Computed values

Crystal & Space group & Case & Theory & Remark & Result \\
\hline
SiO$_{2}$(101) surface (α-cristobalite) bearing 4.9 OH/nm² as single silanols & - & reaction O-SiH(NMe2)2* → O-SiH(NMeCH2)* + HNMe2 (hydrogen transfer between ligands; following O-H* + SiH(NMe2)3 → O-SiH(NMe2)2* + HNMe2; the grafted Si is bonded to one O of the surface), 1.63 nm² cell & RPBE//r2SCAN+rVV10 & not checked against measurements; other bonds change too & energy of reaction to the separated products 1.79 eV; ΔE$_{rxn}$ (adsorbed products, before desorption) 1.39 eV; E$_{des}$ (product) 0.40 eV \\
CH$_{3}$C(CH)CHC(CH$_{2}$)CH$_{3}$(ads) → CH$_{3}$C(C)CHC(CH$_{2}$)CH$_{3}$(ads) + H(ads) on the Ru(0001) surface & - & - & rev-vdW-DF2 & not checked against measurements & ΔE of reaction with adsorbates at infinite separation -0.42 eV \\
a-Si$_{3}$N$_{4}$ with an areal density of 4.3 per nm² for NH$_{2}$ and 4.3 per nm² for NH & - & reaction N-H* + MoF6 → N-MoF5* + HF at a full inhibitor layer of acetic acid (bound by AcOH + NH2* → C2H3O2* + NH3; 4.3 per nm²), less one molecule per cell,, 1.16 nm² cell & optB88-vdW//r2SCAN+rVV10 & not checked against measurements; its edge-sharing tetrahedra may be unusually reactive; one patch of a glass that a learned potential made; the slab has a lower form & transition-state energy relative to the separated reactants 0.43 eV; reaction barrier from the adsorbed state 1.21 eV; increase in TS energy caused by the inhibitor, relative to the uninhibited surface, each at its best site 0.95 eV; adsorbed-product state energy with respect to the isolated reactants -0.93 eV; ΔE$_{r}$ for non-interacting reactants going to non-interacting products -0.45 eV \\
wurtzite-structure GaN containing 8.33 at.% beryllium and 8.33 at.% titanium relative to total cations & - & stress-free, one quasi-random Ga40Be4Ti4N48 cell & DFT-HSE06 & not checked against measurements & static dielectric constant in the c-plane, strain-clamped 10.17; κ$_{33}$ (static, fixed strain) 12.00 \\
gas-phase reaction Y(NEtMe)3 → Y(NHMe)(NEtMe)2 + C2H4 & - & - & ωB97M-V//PBE0-D3(BJ) & not checked against measurements & reaction enthalpy at 298 K 82.5 kJ/mol; Δ$_{r}$G (298 K, 1 bar) 28 kJ/mol; Δ$_{r}$G (500 K, 1 bar) -11 kJ/mol; Δ$_{r}$G (700 K, 1 bar) -49 kJ/mol \\
Si3≡C• dangling bond near the SiO$_{2}$/4H-SiC polar-face interfaces, model 3 & - & 0.8 Å into the 4H-SiC from interface 2, the C face, (000-1), of 4H-SiC against SiO2, total charge 0, reaction: C• + H2 → C-H + H & r2SCAN+rVV10 & one path at one site in one model; the same calculation in HSE06 missed its lab check & forward energy barrier 0.61 eV; reverse energy barrier 0.48 eV; ΔE$_{rxn}$ 0.13 eV \\
single Mo adatom on W(110) with Pt in a quarter of its top layer & - & - & RPBE & the same calculation in r2SCAN+rVV10 missed its lab check on metal adatoms; the added element's arrangement is assumed & adsorption energy relative to the free atom (negative = bound) -5.042 eV \\
the aqueous equilibrium [Ru(H2O)6]³⁺ + C3H5O3⁻ ⇌ [Ru(C3H5O3)(H2O)4]²⁺ + 2 H2O & - & ligand, in any protonation state: L-lactate & r2SCAN-D4/SMD//B3LYP-D4 with no outer waters & the same calculation in ωB97M-V/SMD missed its lab check; the method's mean absolute error on like measurements is 8.8 log units & log₁₀ K$_{bind}$ (25 °C) 15.2 \\
the aqueous reaction Si(CH3)3(OSiH3) + NH3 → Si(CH3)3(NH2) + SiH3(OH) & - & undissociated molecules at 1 mol/L in pure water, no explicit solvent & ωB97M-V/C-PCM//B3LYP-D4 & checked against only a few measurements & change in Gibbs energy on reaction at 25 °C 63.9 kJ/mol \\
equilibrium [NbCl$_{5}$(H$_{2}$O)](aq) + Cl⁻(aq) ⇌ [NbCl$_{6}$]⁻(aq) + H$_{2}$O & - & - & r2SCAN-D4/SMD//B3LYP-D4 with 12 explicit outer waters & the same calculation in ωB97M-V/SMD missed its lab check; the method's mean absolute error on like measurements is 1.9 log units & log₁₀ K$_{bind}$ (25 °C) -7.9 \\
low-density amorphous InGaZnO$_{4}$ (4.75 g/cm³) & - & In atom (neighbours O at 2.09, 2.09, 2.14, 2.15 and 2.20 Å; nearest metal Ga at 2.79 Å; 4.57 Å from the defect) at an O vacancy (charge +1; the missing O was bonded to 1 In and 2 Ga; nearest metals Ga at 1.9 Å, In at 2.2 Å, Ga at 2.6 Å, Zn at 3.2 Å and Zn at 3.3 Å) & DFT-r2SCAN & not checked against measurements; a learned potential made the glass; this method's Ga and In couplings were 30 to 70% too small in two measured radicals; the isotropic part lacks core polarization; this form is never the stable one in HSE06 & Fermi contact term for ¹¹⁵In 148 MHz; principal hyperfine parameter A$_{ii}$ of ¹¹⁵In (smallest in magnitude) 145 MHz; ¹¹⁵In HFCC (intermediate-magnitude principal component) 145 MHz; ¹¹⁵In HFCC (largest-magnitude principal component) 154 MHz \\
clean Si0.75Ge0.25(001)-2×1, strained to the lattice of Si (−1.0%) & - & reaction B (adatom) + Si (top layer) → B (top layer) + Si (adatom) (an adatom's exchange into the top layer), 2.36 nm² cell & transition-state theory on RPBE//r2SCAN+rVV10 & not checked against measurements; one random arrangement of the alloy & log10 of the rate constant in s⁻¹ at 400 °C 6.8; log10 of the rate constant in s⁻¹ at 600 °C 8.3; log10 of the rate constant in s⁻¹ at 800 °C 9.2; log10 of the rate constant in s⁻¹ at 1000 °C 9.8 \\
CH$_{3}$CH$_{2}$O(ads) → CH$_{3}$CHO(ads) + H(ads) on the Cu(111) surface & - & - & RPBE//rev-vdW-DF2 & not checked against measurements & ΔE of reaction with adsorbates at infinite separation 0.38 eV \\
amorphous HfO$_{2}$ with 6.7 OH/nm² & - & reaction Ru(tmm)(CO)3 → Ru(tmm)(CO)2* + CO (Ru(tmm)(CO)3 = tricarbonyl(trimethylenemethane)ruthenium), 1.19 nm² cell & r2SCAN+rVV10 & not checked against measurements; one patch of a glass that a learned potential made & adsorbed-product state energy with respect to the isolated reactants 0.29 eV; ΔE$_{r}$ for non-interacting reactants going to non-interacting products 0.68 eV; byproduct desorption energy, E$_{des}$ 0.39 eV \\
the gas-phase dissociation RuF2(NH2) → RuF(NH2) + F & - & - & CCSD(T)//ωB97X-D3(BJ) & not checked against measurements; a ground state's spin is unsure & 0 K bond dissociation energy 3.89 eV \\
Al_i in amorphous AlN & - & charge 0, mean over cells & DFT-r2SCAN & a learned potential made the glass; charge or spin leaves the guest in some cells & Bader charge of aluminum (Al) at the beginning of the diffusion hop 1.83 e; initial-state total magnetic moment for migration 1 μ_B; minimum Al–neighbour separation at the beginning of the migration path 1.84 angstrom; glass strain energy at the initial minimum of the migration path 5.52 eV \\
wurtzite GaN with Sc on 25% of the cation sites & - & (0001) film at -1% biaxial strain, one quasi-random Ga36Sc12N48 cell, uniform polarization reversal through the layered hexagonal structure & DFT-r2SCAN & the same calculation in r2SCAN+rVV10 missed its lab check; real films switch at far lower fields & intrinsic E$_{c}$ from the steepest slope of the path (forward) 34.3 MV/cm; E$_{c}$ (intrinsic, max. path slope, backward) 34.5 MV/cm \\
gaseous CoI(CO)3 & - & name: tricarbonyliodocobalt & PBE0-D3(BJ)//ωB97X-D3(BJ) & not checked against measurements; probably a little low, as the bonds to iodine come out too short & vertical electron detachment energy of the anion 2.57 eV \\
theta-Al$_{2}$O$_{3}$ & - & nitrogen on the oxygen site (NO), charge +2, spin 1/2, on the O site with 3 Al at a mean 1.83 Å, about C1 symmetry, nucleus: O with 1 N at 1.38 Å and 2 Al at 1.85 to 2.24 Å, 1.38 Å from the atom with the most spin & DFT-HSE06 & - & a$_{iso}$(¹⁷O) -22.9 MHz; ¹⁷O anisotropic HFCC A$_{aniso}$ (A∥ = A$_{iso}$ + 2A_aniso) -36.2 MHz; electric quadrupole interaction constant eQV_zz/h of O-17 -11.7 MHz; η$_{Q}$ 0.19; local spin population from Voronoi analysis 0.194 electrons; N$_{s}$↑ − N$_{s}$↓ in the atom's PAW sphere 0.004 electrons \\
N$_{2}$H$_{4}$* → NH$_{2}$NH* + H* on Cp-precovered Mo(110) (2.3 Cp/nm²) & - & 1.75 nm² cell & RPBE//rev-vdW-DF2 & the barrier may be too high, as the path starts above the reactants' lowest state; the clean surface's cell may differ in width & transition-state energy relative to that on the clean surface, both referenced to the gas phase 0.79 eV \\
gaseous WCl5(PMe3) & - & - & PBE0-D3(BJ) & - & shortest W-Cl distance, centre to ligand 2.275 angstrom; maximum W-Cl distance between the central atom and its ligands 2.326 angstrom; W-P bond length (central atom to ligand) 2.580 angstrom; IAO charge on the central W 1.17 e; q$_{Bader}$(W), central atom 2.27 e \\
one Na adatom on free-standing graphene with a V2(H)4 divacancy, i.e. one H bonded to each of the 4 rim atoms & - & where it lands & r2SCAN+rVV10 & - & Bader charge on the Na atom 0.93 e; minimum Na–C distance 2.57 angstrom \\
VAl$_{3}$ & I4/mmm, No. 139 & (213) surface, outer planes as cut: V/Al/Al/Al at depths of 0.0/0.4/0.7/1.1 Å, axes: 3.8 × 3.8 × 8.3 Å & r2SCAN+rVV10//rev-vdW-DF2 & not checked against measurements & surface energy per unit area (at mid-range chemical potentials) 2.4 J/m^2 \\
bare β-Ga2O3(010) & - & Mo atom (in ClMoO2; bonded to 2 O and Cl, and to 2 O of the surface) of the adsorbed product of the step MoO2Cl2 → MoO2Cl* + Cl*, coverage 0.73 per nm² & r2SCAN ΔSCF on r2SCAN+rVV10 geometries & its lab check passed, but had no case like this; the surface is metastable, as it has a lower form; its calibration, in a metal, may not carry over; the product may have lower forms; less sure, as electrons probably drifted into a level that the hole pulls down; functionals disagree widely; less sure for a transition metal in a compound & Mo 3d5/2 core ionization energy (relative to the vacuum level of the surface with no adsorbate, calibrated using one experimental peak) 238.43 eV \\